Calculated properties

1. Be-doped 4H-SiC (P6₃mc, 3.0×10²¹ cm⁻³, 6.25% of Si sites substituted), neutral dopant in a periodic supercell, hexagonal site with 4 C neighbors, undoped r2SCAN lattice parameters, 3m site symmetry, without SOC: TASK on r2SCAN geometries (remark: not checked against measurements; another form is close in energy, and other methods may prefer it; its carriers are neither clearly free nor bound) shift on doping of the lowest level into which the conduction band edge splits (minority spin) 0.175 eV, spectral weight of the lowest level into which the conduction band edge splits (minority spin) 73 %, shift on doping of the second-lowest level into which the conduction band edge splits (minority spin) 0.560 eV, spectral weight of the second-lowest level into which the conduction band edge splits (minority spin) 17 %, shift on doping of the third-lowest level into which the conduction band edge splits (minority spin) 0.731 eV, spectral weight of the third-lowest level into which the conduction band edge splits (minority spin) 7 %
2. ZnO (P63mc) at a doping level of 2.6×10²¹ cm⁻³ (6.25% substitution of Zn by Mo), neutral dopants repeated periodically, r2SCAN lattice constants of the undoped host, site symmetry m (Cs), SOC neglected: TASK on r2SCAN geometries (remark: not checked against measurements; another form is close in energy, and other methods may prefer it; dopant states pin the Fermi level, so the carrier count is an estimate) shift on doping of the lowest level into which the conduction band edge splits (majority spin) -0.501 eV, spectral weight of the lowest level into which the conduction band edge splits (majority spin) 25 %, shift on doping of the second-lowest level into which the conduction band edge splits (majority spin) -0.251 eV, spectral weight of the second-lowest level into which the conduction band edge splits (majority spin) 60 %, shift on doping of the third-lowest level into which the conduction band edge splits (majority spin) 0.663 eV, spectral weight of the third-lowest level into which the conduction band edge splits (majority spin) 8 %
3. Sb_Zn-doped Zn2SnO4 (P4122) at 12.5% site fraction, 3.1×10²¹ Sb/cm³, neutral dopants periodically arranged on sites of symmetry 2 with 4-fold oxygen coordination, undoped lattice constants from r2SCAN, SOC omitted: TASK on r2SCAN geometries (remark: not checked against measurements) shift on doping of the lowest level into which the conduction band edge splits -2.628 eV, spectral weight of the lowest level into which the conduction band edge splits 34 %, shift on doping of the second-lowest level into which the conduction band edge splits 0.505 eV, spectral weight of the second-lowest level into which the conduction band edge splits 58 %